Computed values

The (100) surface of Rb2MgHF3 in Immm (8.1 Å film) was studied in HISS+SOC, where its computed energy band gap equals 4.9 eV. Within HISS, a Sr<sub>3</sub>MgIn(001) slab in No. 63 (8.7 Å film) is found to have a computed energy band gap of 0.0 eV. Cu<sub>3</sub>O in No. 162 was studied in DFT-HSE06, where its computed energy band gap equals 0.0 eV. K<sub>7</sub>RbPd<sub>4</sub>S<sub>4</sub>Se<sub>4</sub> in No. 1 was studied in DFT-r2SCAN, where its computed energy band gap equals 1.2 eV. Within DFT-r2SCAN, an InGa<sub>4</sub>N<sub>2</sub>As<sub>3</sub>(11-20) slab in No. 160 (3.7 Å film) is found to have a computed energy band gap of 2.1 eV. a RuOsTe<sub>4</sub>(110) slab in No. 10 (6.4 Å film) was studied in HISS+SOC, where its computed energy band gap equals 0.0 eV. Within DFT-PBEsol, a Mn<sub>3</sub>Co(110) slab in No. 225 (7.9 Å film) (remark: doubtful) is found to have a computed energy band gap of 0.0 eV. Within DFT-PBEsol, a MgCdSeTe(010) slab in No. 9 (17.6 Å film) is found to have a computed energy band gap of 1.7 eV. Within PBEsol+DMFT, CrCu8 in I4/mmm is found to have a computed energy band gap of 0.0 eV. Within DFT-HSE06, a Ti<sub>6</sub>Sn<sub>2</sub>O(111) slab in No. 225 (9.5 Å film) is found to have a computed energy band gap of 0.0 eV. The (010) surface of InGa2P2Sb in Imm2 (8.2 Å film) was studied in DFT-r2SCAN, where its computed energy band gap equals 0.5 eV. ordered RhAl<sub>0.125</sub>Ga<sub>0.875</sub> in No. 146 was studied in TM, where its computed energy band gap equals 0.0 eV.